First-principles data

DFT (LDA) predicts that the (101) surface plane of CdS [P42/mnm, no. 136] (10.7 Å thick) (remark: doubtful: it includes the strain energy of another functional's geometry) has a surface energy of 0.5 J/m2.

DFT-r2SCAN predicts that a (100) film of HfMn2P2 (about 8 Å thick (on the ordered crystal's own axes), with Cr for the outermost Mn) has a computed band gap of 0.0 eV.

DFT-HSE06 gives Bi_Te in CdGa2Se2Te2 [C2, no. 5] (site fraction 1/10) a lattice constant a of 8.349 Å, a lattice constant b of 11.37 Å, a lattice constant c of 5.986 Å, a mean distance from the doped site to its 3 nearest neighbours of 2.766 Å and a change in volume per atom of 0.704 %.

DFT-HSE06 predicts that the (0001) surface plane of ZrTi2Ni9 [R-3m, no. 166] (6.2 Å thick) has a density of states within about 0.2 eV of the Fermi level of 0.414 states/eV per atom.

r2SCAN+rVV10 gives Sn_Zn^{×} in Ca4ZnSn2 [R-3m, no. 166] (relative to the pure elements, supercell of 28 atoms) a formation energy of 0.2 eV.

DFT-PBEsol predicts that orthorhombic perovskite BiInO3 [Pna21, no. 33] has a computed band gap of 2.8 eV.

DFT-r2SCAN gives ordered Sr0.5Ca0.5InAlTe0.5Se3.5 [P1, no. 1] a volume of 29 Å³/atom.

MACE-MPA-0 (machine-learned potential) predicts that the (110) surface plane of NbNi2 [Cmcm, no. 63] (7.7 Å thick) has a surface energy of 2.3 J/m2.

DFT-PBEsol predicts that ordered MgTe0.25S0.75 [Amm2, no. 38] has a hole mass (harmonic mean over directions) of 0.545 m_e and a highest zone-centre vibration of the computed cell of 357.9 cm⁻¹.

DFT-r2SCAN gives Al_Sc^{×} in Sc2Ga2Al [P4/mbm, no. 127] (30-atom simulation cell) a density of states within about 0.4 eV of the Fermi level of 0.439 states/eV per atom.

DFT-r2SCAN predicts that the (100) surface plane of CaRhBi [Pnma, no. 62] (14.6 Å thick) has a surface energy of 0.8 J/m2.

DFT-PBEsol gives the (11-20) surface plane of Co4Pd [R-3m, no. 166] (6.3 Å thick) a magnetic moment of 1.5 μB/atom.

DFT-r2SCAN gives the (010) surface plane of Fe11Si [Cmmm, no. 65] (11.8 Å thick) a density of states within about 0.2 eV of the Fermi level of 0.655 states/eV per atom, a spin polarisation near the Fermi level of -56.37 % and a largest spin moment on one atom of 2.997 μB.

DFT-HSE06 gives the (010) surface plane of HfTiSi [Pnma, no. 62] (7.3 Å thick) a computed band gap of 0.0 eV.

DFT-HSE06 predicts that MnIr3Al2 [P-3m1, no. 164] has a density of states within about 0.4 eV of the Fermi level of 0.204 states/eV per atom, a spin polarisation near the Fermi level of 38.08 % and a largest spin moment on one atom of 4.133 μB.

DFT-PBEsol predicts that the (101) surface plane of YGeS [P4/nmm, no. 129] (10.3 Å thick) (remark: doubtful) has a work function of 4.3 eV.